Computed values

r²SCAN gives BaCuTeO6 (P312) a magnetic moment per atom of 0.00 Bohr magnetons per atom.

r²SCAN gives Y2Ru3Al (R-3m) a magnetic moment per atom of 0.34 Bohr magnetons per atom.

r²SCAN predicts that Mn4NiZnN2 (P-6m2) has a magnetic moment per atom of 0.00 Bohr magnetons per atom.

r2SCAN+U predicts that K3SrCe2O6 (C2/m) has a magnetic moment per atom of 0.08 Bohr magnetons per atom.

r2SCAN+rVV10 gives IrHCl6 (C2/m) a magnetic moment per atom of 0.00 Bohr magnetons per atom.

r2SCAN+U gives double perovskite BaYMn2O6 (C2/m) a magnetic moment per atom of 0.70 Bohr magnetons per atom.

r2SCAN+rVV10 predicts that YNpBr6 (C2) has a magnetic moment per atom of 0.50 Bohr magnetons per atom.

r2SCAN+U gives Rb2Mn(SeO4)2·6H2O (P21/c) a magnetic moment per atom of 0.16 Bohr magnetons per atom.